{"formula": "a-InGaZnO (In:Ga:Zn = 3:1:2) with one O atom replaced by N", "case": "O site, pre-defect bonds 1.93/1.94 Å to Zn and 2.05 Å to In, E_F = E_C, vs. ½N2 and ½O2", "xc": "r2SCAN meta-GGA", "remark": "a learned potential made the glass; not checked against measurements, and a related check on crystals missed; a single hole may be bound too weakly; one site in one model", "formation energy of the defect in the 0 charge state [eV]": 4.53}
{"formula": "1L-BN on polar 1L-CuBiP2Se6", "case": "cells: √7×√7 on 1×1, rotation: 19°, strained to fit: polar layer, its dipole: toward BN, its contact side: with Cu", "xc": "optB86b-vdW", "remark": "not checked against measurements", "valence band maximum with respect to the top-surface vacuum level [eV]": -5.516, "CBM energy referenced to the top-surface vacuum level [eV]": -4.338}
{"formula": "bare RuAl(110) surface", "case": "C atom (bonded to 3 H and Si; one of 2 alike) of intact adsorbed SiMe2(NMe2)2, surface coverage 1.00 nm⁻²", "xc": "r²SCAN on r²SCAN+rVV10 geometries", "Bader charge on C in the ground state [e]": -0.84, "CLS_max − CLS_min for C 1s over like atoms (initial state) [eV]": 0.10}
{"formula": "SiOCH, modeled as methylated amorphous SiO2 with 2.8 Si-CH3 and 1.4 OH per nm²", "case": "reaction O-H* + HfCp2Me2 → O-Hf(C5H5)2Me* + CH4 (HfCp2Me2 = bis(cyclopentadienyl)dimethylhafnium), supercell area 1.45 nm², p_gas = 10 Pa", "xc": "transition-state theory on ωB97M-V//r²SCAN+rVV10", "remark": "r2SCAN+rVV10 missed its lab check on sticking probabilities; one patch of a glass that a learned potential made; the slab may have a lower form", "log10 of the site-normalised net rate (s⁻¹) at 150 °C, parallel reactions not considered": 0.8, "log10 of the site-normalised net rate (s⁻¹) at 250 °C, parallel reactions not considered": 0.1, "log10 of the site-normalised net rate (s⁻¹) at 350 °C, parallel reactions not considered": -0.4, "log10 of the site-normalised net rate (s⁻¹) at 450 °C, parallel reactions not considered": -0.7}
{"formula": "B substituted for Si at the (211) twin boundary of C11b-type WSi2", "case": "0.85 nm² per solute atom", "xc": "DFT (PBEsol)", "remark": "not checked against measurements", "Rice-Wang change in work of separation per solute atom, solute at its most stable site on either fracture surface (negative if embrittling) [eV]": 0.93}
{"formula": "AlHBr* → AlBr* + H* on the Al-terminated Al3Ta(110) surface", "xc": "harmonic transition-state theory on rev-vdW-DF2", "remark": "this method missed its lab check on barriers", "log10 of the forward rate coefficient in s⁻¹ at 200 °C": 7.0, "log10 of the forward rate coefficient in s⁻¹ at 300 °C": 8.1, "log10 of the forward rate coefficient in s⁻¹ at 400 °C": 8.9}
{"formula": "polar o-ZrO2 with 6.25% of the cations replaced by Sr and 3.12% of the O sites left vacant as compensation", "case": "stress-free, one Zr30Sr2O62 SQS, most favourable unconstrained ferroelectric reversal path identified in a cell of 32 f.u.", "xc": "DFT (PBEsol)", "remark": "not checked against measurements", "transition-state energy for polarization switching, relative to the initial polar state [meV per formula unit]": 24.4}
{"formula": "gas-phase dissociative electron attachment e⁻ + ZrCp(NH2) → ZrCp⁻ + NH2", "xc": "PBE0-D3(BJ)//ωB97X-D3(BJ)", "remark": "not checked against measurements", "0 K thermochemical limit for the reaction [eV]": 3.61}
{"formula": "W(CO)6 adsorbed on β-Si3N4(0001) with 6.0 NH2 and 6.0 NH per nm²", "case": "coverage 0.67 per nm², intact", "xc": "r²SCAN+rVV10", "remark": "not checked against measurements; at best metastable, as a reacted form is lower in r2SCAN+rVV10", "E_slab+ads − E_slab − E_ads,free [eV]": -0.43}
{"formula": "unsupported 8-cation-layer (011) slab cleaved from ferroelectric o-Hf0.5Zr0.5O2 (Pca21)", "case": "polar c axis, alternating Hf/Zr planes, F⁻ and H⁺ added to the positive and negative faces respectively, 1 of each per 37 Å² surface cell", "xc": "r²SCAN+rVV10", "remark": "not checked against measurements", "relative change in interlayer spacing from the bulk value for cation layers 7 and 8 (layer 1 at the positive face of the polarisation) [%]": -9.5}
{"formula": "BN", "sg": "F-43m", "case": "As on B's site, neutral, 1e20 defects/cm³", "xc": "PBEsol (partly with r²SCAN force constants) + T-matrix and Boltzmann transport", "remark": "the same calculation in r2SCAN missed its lab check; from a small supercell, whose images affect the defect strongly", "κ_lat at 300 K with the defects modeled as pure mass disorder [W/m·K]": 362, "lattice thermal conductivity κ_L at 300 K including only the force-constant perturbation of the defect [W/m·K]": 380}
{"formula": "a-Si:H (10% H, H12Si108 cell)", "case": "reaction Si-Si + NH3 → Si-NH2 + H-Si of one molecule with one Si-Si bond, for a typical Si–Si bond of 2.36 Å, with 4 Si neighbors on the attacked atom and 4 on the leaving atom, whose other bonds make angles of 88°, 102° and 111° with this bond", "xc": "r²SCAN+rVV10", "remark": "not checked against measurements; a learned potential made the glass; other bonds change too; some cells of the glass have a lower form", "reactant complex energy with respect to the isolated molecule and the empty glass [eV]": 1.30}